tetragonal TaNbRh₆ (P4/mmm, no. 123) by hybrid DFT (HSE06) → theoretical band gap 0.00 eV